Simulation summary

amorphous InGaZnO4 (cooled at 3 K/ps), O atom (bonded to 1 In, 1 Ga and 1 Zn; 3.99 Å from the defect) at an O vacancy holding one H (charge -1; as H on metal; the missing O was bonded to 2 In, 1 Ga and 1 Zn; nearest metals In at 1.3 Å, In at 2.1 Å, Ga at 2.3 Å, Zn at 2.7 Å and Ga at 3.4 Å); r2SCAN meta-GGA (remark: such values missed their lab check; a learned potential made the glass; metals trap two of the electrons, and in HSE06 such forms are almost never as stable as charge +1); oxygen-17 quadrupolar coupling C_Q: 3.64 MHz; electric field gradient asymmetry parameter: 0.67